tetragonal HfO$_{8}$V$_{2}$Zr [P422] | r2SCAN meta-GGA | D$_{calc}$: 6.685 g/cc | mean NN distance: 1.890 angstrom | a: 5.066 angstrom | c: 4.835 angstrom | mean bond length between the V site and its 4 nearest neighbours: 1.830 angstrom
tetragonal CoCuNb$_{2}$ [I4/mmm], +3% uniaxial deformation along [110], cell otherwise fixed | MACE-MPA-0 (machine-learned potential) | strain energy: 9.794 meV per atom | uniaxial stress (+ tensile, − compressive): 6.627 GPa
C4H5N3O2 [P1], -1% uniaxial strain along [010] | DFT-LDA (remark: doubtful) | electron effective mass m*: 2.72 m_e
tetragonal AgCaGa$_{3}$ [I4mm], in the BaAgGa$_{3}$ lattice | DFT (PBEsol) | density of states N(E) averaged over approximately E$_{F}$ ± 0.2 eV: 0.384 states/eV per atom
monoclinic C$_{6}$H$_{18}$Si$_{2}$Se [C2/c] | SG4 (remark: doubtful) | hole effective mass m$_{h}$* harmonically averaged over directions: 7.446 m_e
tetragonal Cd$_{2}$Mg$_{3}$Te$_{6}$Zn [P-4m2] | GLLB-SC | electron effective mass m*: 0.16 m_e
LaPtAlGe [Cmcm], -2% uniaxial strain along [010] | r2SCAN meta-GGA | density of states N(E) averaged over approximately E$_{F}$ ± 0.2 eV: 0.573 states/eV per atom | strain energy: 2.483 meV per atom | uniaxial stress (+ tensile, − compressive): -1.946 GPa
hexagonal In$_{2}$IrMg$_{4}$Ni [P-6m2] | MACE-MPA-0 (machine-learned potential) | bulk elastic modulus: 68 GPa
tetragonal Pd$_{2}$Ta$_{5}$ [I4/mmm], ε_[100] = +2.4%, uniaxial | PET-MAD-S 1.6 (machine-learned potential) | strain energy: 1.278 meV per atom | uniaxial stress (+ tensile, − compressive): 0.971 GPa
triclinic Li$_{3}$NaO$_{4}$Pt [P1] | r2SCAN+rVV10 | atomic volume: 10.9 A^3/atom
tetragonal GaIn$_{2}$P$_{3}$ [P-4m2] | DFT (PBEsol) | heat of formation: -0.25 eV atom⁻¹
BaV3O8 [C2/m], +1% biaxial strain in the (001) plane | DFT (PBEsol) | magnetic moment: 0.08 Bohr magnetons per atom
trigonal HfS$_{8}$Sn$_{2}$V [P3m1], +1% biaxial strain parallel to (0001), zero out-of-plane strain | rev-vdW-DF2 | mean NN distance: 2.535 angstrom | shortest Hf–X distance (X in the first shell): 2.544 angstrom | maximum first-shell bond length around hafnium: 2.544 angstrom
orthorhombic BaGePd$_{3}$ [Imma] | r2SCAN+rVV10 | density of states N(E) averaged over approximately E$_{F}$ ± 0.2 eV: 0.421 states/eV per atom
triclinic C$_{20}$H$_{20}$AsF$_{6}$O$_{4}$S$_{12}$ [P-1], at p = 3 GPa | r2SCAN+D3(BJ) (remark: without LO-TO splitting) | highest optical phonon frequency at Γ: 3201 cm-1
tetragonal Ru4CoPtAl6 intermetallic [No. 123], +0.5% biaxial strain in the (001) plane | AM05 | calculated bandgap: 0.00 eV
triclinic C$_{18}$H$_{14}$O$_{2}$Se$_{2}$ [P-1], +1.5% biaxial strain parallel to (010), zero out-of-plane strain | evGW0@r2SCAN | calculated minimum direct band gap: 2.544 eV
trigonal Co$_{3}$Ge$_{2}$Si [P-3m1] | PBEsol+SOC | density of states N(E) averaged over approximately E$_{F}$ ± 0.2 eV: 0.870 states/eV per atom | maximum site-projected spin moment: 0.625 μ_B | maximum absolute local orbital moment: 0.024 μ_B
trigonal Au$_{3}$CuNi$_{2}$Sn$_{6}$ [P-31m], P-31m atomic arrangement with 67% mixed pairs | r2SCAN meta-GGA | calculated bandgap: 0.00 eV
Ruddlesden–Popper O$_{7}$Sr$_{3}$V$_{2}$, at p = 3 GPa | MS-B86bl | magnetic moment: 0.17 Bohr magnetons per atom
orthorhombic chromium sulfide chloride [Pmmn], ε$_{biax}$ = -1% in the (001) plane | PBEsol+DMFT | largest local d moment surviving at long times in the paramagnet: 3.107 μ_B | largest instantaneous d-electron local moment: 3.308 μ_B
trigonal CGaHfTa [P-3m1] | LAK | reflectance at 589 nm: 46.91 % | optical constant n at 589 nm: 3.265 | extinction coefficient k at 589 nm: 2.532 | optical constant n at 193 nm: 1.913 | extinction coefficient k at 193 nm: 2.015
Pt2AuSn4 [R-3m], +1% biaxial strain in the (0001) plane | PET-OMat-S (machine-learned potential) | atomic volume: 23.1 A^3/atom
triclinic C$_{14}$H$_{4}$Cl$_{6}$N$_{4}$ [P-1] | rVV10 | min. optical phonon freq. at Γ (imag. as negative): 44.72 cm-1